Computed values

HSE06 hybrid DFT run on FrCs₃H₄O₄ (No. 1), P1 order with 40% unlike pairs finished: energy difference ΔE with respect to the P1 arrangement having 50% dissimilar-atom pairs = -0.254 meV/atom
DFT (PBEsol) run on LiNbSe₃ (No. 148) (remark: doubtful: the gap is so narrow that the bands may be inverted) finished: mh* (harmonic average over directions) = 0.473 mₑ